First-principles data

Y2O2Te [I4/mmm], (001) face, another cut of the same face; r²SCAN+rVV10 (remark: may be polar); surface energy γ 1.83 J/m^2
Cs2BaSrH6 [P2_1/c]; r²SCAN; D_calc 3.28 g/cm^3; energy relative to competing phases 52 meV per atom; cohesive energy of the solid 2.36 eV/atom
PbInTe2 [R-3m]; r²SCAN+rVV10; bulk modulus K 46 GPa
Zr2PbN [P6_3/mmc]; r²SCAN; calculated bandgap energy 0.00 eV
VF5 [I4]; r²SCAN+rVV10; bulk modulus K 16 GPa
BaZnS2 [Pnma]; r²SCAN+rVV10; volume 24.4 Å³/atom
Cs4AsO3 [R-3m]; r²SCAN+rVV10; volume 37.4 Å³/atom
Ca3CdS4 [Pm-3m]; r²SCAN+rVV10; volume 22.1 Å³/atom